First-principles data

Task: estimate the GGA-PBEsol result for CoCu in P-6m2, hexagonal.
Answer: total magnetic moment per atom 0.79 Bohr magnetons per atom

Task: estimate the GGA-PBE result for Ti4CoNi in F-43m, cubic.
Answer: total magnetic moment per atom 0.00 Bohr magnetons per atom

Q: What does RPBE give for Ru2FeSi in Fm-3m, cubic (constrained to the Ru2GeSi lattice)?
A: The total magnetic moment per atom is 0.99 Bohr magnetons per atom.

Q: What does GGA-PBEsol give for Mn2Ni4ZnSi in R-3m, rhombohedral?
A: The total magnetic moment per atom is 1.00 Bohr magnetons per atom.

Task: estimate the HSE result for H4CoO2BrCl in Cm, monoclinic (FM).
Answer: total magnetic moment per atom 0.33 Bohr magnetons per atom

Task: estimate the GGA-PBEsol result for Sn2RuTaO6 in Fm-3m, cubic.
Answer: total magnetic moment per atom 0.09 Bohr magnetons per atom

Task: estimate the LDA (VWN) result for Mn2NiPd in Pmmm, orthorhombic (constrained to the Mn2PtPd lattice).
Answer: total magnetic moment per atom 0.00 Bohr magnetons per atom

Q: What does r²SCAN give for Na2TlFeF6 in P21/c, monoclinic?
A: The total magnetic moment per atom is 0.50 Bohr magnetons per atom.